HSE06+D3(BJ)//r2SCAN+rVV10 gives a 6-atom Mo cluster on hydroxylated monoclinic HfO2(-111), with 2.3 terminal OH and 2.3 bridging OH per nm² (lowest-energy structure found, unreacted with the surface) (remark: the same calculation in r2SCAN+rVV10 missed its lab check; rests on an intact structure that is metastable against reacting with the surface; the program warned about an electronic state) an average adatom–adatom binding energy per atom of the cluster, isolated-adatom reference (positive = attractive) of 2.03 eV, a binding energy per atom relative to free atoms (positive = bound) of 3.41 eV and a fragmentation energy, N → 4 + 2 atoms, both fragments adsorbed of 3.05 eV.
PBEsol predicts that Pt5 cluster adsorbed on monolayer WS2 (lowest-energy structure found, unreacted with the surface) (remark: the same calculation in r2SCAN+rVV10 missed its lab check) has an average adatom–adatom binding energy per atom of the cluster, isolated-adatom reference (positive = attractive) of 0.98 eV, an E_(N−1) + E1 − EN (adsorbed clusters and isolated adatom) of 1.24 eV, an energy per atom relative to the bulk metal of 2.11 eV and a fragmentation energy, N → 3 + 2 atoms, both fragments adsorbed of 2.90 eV.
PBEsol gives copper cluster (3 atoms) on α-phase Al2O3(0001) (fluorinated, 15.3 μ-F per nm²) (lowest-energy structure found, unreacted with the surface) (remark: the same calculation in r2SCAN+rVV10 missed its lab check) an average adatom–adatom binding energy per atom of the cluster, isolated-adatom reference (positive = attractive) of 1.44 eV, an E_(N−1) + E1 − EN (adsorbed clusters and isolated adatom) of 1.76 eV, an energy per atom relative to the bulk metal of 2.62 eV and a binding energy per atom relative to free atoms (positive = bound) of 1.46 eV.
r2SCAN+rVV10 gives an adsorbed manganese cluster of 5 atoms on the clean Ti-terminated TiN(111) surface (lowest-energy structure found, unreacted with the surface) (remark: this method missed its lab check; the slab's magnetism may be an artefact) an average adatom–adatom binding energy per atom of the cluster, isolated-adatom reference (positive = attractive) of 0.27 eV, an E_(N−1) + E1 − EN (adsorbed clusters and isolated adatom) of 0.11 eV, a binding energy per atom relative to free atoms (positive = bound) of 3.32 eV and a fragmentation energy, N → 3 + 2 atoms, both fragments adsorbed of 0.54 eV.
PBEsol gives a 4-atom Mo cluster on α-cristobalite SiO2(101) with 4.9 single silanols per nm² (lowest form found, unreacted with the surface) (remark: the same calculation in r2SCAN+rVV10 missed its lab check; may include a change of the surface itself; rests on an intact structure that is metastable against reacting with the surface; the flat form isn't level) an average adatom–adatom binding energy per atom of the cluster, isolated-adatom reference (positive = attractive) of 3.39 eV, an E_(N−1) + E1 − EN (adsorbed clusters and isolated adatom) of 5.04 eV, an energy per atom relative to the bulk metal of 3.43 eV, a binding energy per atom relative to free atoms (positive = bound) of 3.69 eV and a fragmentation energy, N → 2 + 2 atoms, both fragments adsorbed of 3.52 eV.
r2SCAN+rVV10 predicts that a 6-atom W cluster on bare WC(0001), ending in W (lowest form found, unreacted with the surface) (remark: this method missed its lab check; a larger cell may hold a lower, longer shape) has an average adatom–adatom binding energy per atom of the cluster, isolated-adatom reference (positive = attractive) of 0.75 eV, an E_(N−1) + E1 − EN (adsorbed clusters and isolated adatom) of 1.14 eV, an energy per atom relative to the bulk metal of 1.47 eV, a binding energy per atom relative to free atoms (positive = bound) of 6.88 eV, a fragmentation energy, N → 4 + 2 atoms, both fragments adsorbed of 1.27 eV and a fragmentation energy, N → 3 + 3 atoms, both fragments adsorbed of 2.20 eV.
rev-vdW-DF2 predicts that a supported Cu_6 cluster on bare m-ZrO2(-111) (lowest-energy structure found, unreacted with the surface) (remark: the same calculation in r2SCAN+rVV10 missed its lab check) has an average adatom–adatom binding energy per atom of the cluster, isolated-adatom reference (positive = attractive) of 1.27 eV, an E_(N−1) + E1 − EN (adsorbed clusters and isolated adatom) of 1.87 eV, an energy per atom relative to the bulk metal of 1.09 eV, a binding energy per atom relative to free atoms (positive = bound) of 2.51 eV, a fragmentation energy, N → 4 + 2 atoms, both fragments adsorbed of 1.33 eV and a fragmentation energy, N → 3 + 3 atoms, both fragments adsorbed of 2.29 eV.
PBEsol predicts that Rh_4 cluster on β-Si3N4(10-10) with 4.5 NH2 and 4.5 NH groups per nm² (lowest-energy structure found, unreacted with the surface) (remark: the same calculation in r2SCAN+rVV10 missed its lab check; an atom lies within the surface; may include a change of the surface itself) has an average adatom–adatom binding energy per atom of the cluster, isolated-adatom reference (positive = attractive) of 1.24 eV and an E_(N−1) + E1 − EN (adsorbed clusters and isolated adatom) of 2.65 eV.
r2SCAN+rVV10 gives a 5-atom silver nucleus on the clean MgO(100) surface (lowest-energy structure found, unreacted with the surface) (remark: this method missed its lab check) an average adatom–adatom binding energy per atom of the cluster, isolated-adatom reference (positive = attractive) of 1.05 eV, an E_(N−1) + E1 − EN (adsorbed clusters and isolated adatom) of 1.41 eV, an energy per atom relative to the bulk metal of 1.37 eV, a binding energy per atom relative to free atoms (positive = bound) of 1.81 eV and a fragmentation energy, N → 3 + 2 atoms, both fragments adsorbed of 1.56 eV.
PBEsol gives a 3-atom Ru cluster on bare IrO2(110) (lowest form found, unreacted with the surface) (remark: the same calculation in r2SCAN+rVV10 missed its lab check; may include a change of the surface itself; the thin slab distorts) an average adatom–adatom binding energy per atom of the cluster, isolated-adatom reference (positive = attractive) of 1.01 eV and an E_(N−1) + E1 − EN (adsorbed clusters and isolated adatom) of 1.18 eV.
r2SCAN+rVV10 predicts that a 6-atom nickel nucleus on the clean GaN(10-10) surface (lowest-energy structure found, unreacted with the surface) (remark: this method missed its lab check; the flat form isn't level) has an average adatom–adatom binding energy per atom of the cluster, isolated-adatom reference (positive = attractive) of 0.97 eV, an energy per atom relative to the bulk metal of 1.10 eV, a binding energy per atom relative to free atoms (positive = bound) of 3.75 eV, a fragmentation energy, N → 4 + 2 atoms, both fragments adsorbed of 1.11 eV and a fragmentation energy, N → 3 + 3 atoms, both fragments adsorbed of 1.34 eV.
r2SCAN+rVV10 predicts that a 3-atom Au cluster on Ru(0001), with a quarter layer of O in hcp hollows (2×2) (lowest form found, unreacted with the surface) (remark: this method missed its lab check; the slab's magnetism may be an artefact) has an average adatom–adatom binding energy per atom of the cluster, isolated-adatom reference (positive = attractive) of 0.15 eV, an E_(N−1) + E1 − EN (adsorbed clusters and isolated adatom) of 0.31 eV, an energy per atom relative to the bulk metal of 0.45 eV and a binding energy per atom relative to free atoms (positive = bound) of 3.37 eV.